Simulation summary

1. Sr2O2F2 [C2/m, no. 12]: r2SCAN+rVV10 formation energy -3.21 eV per atom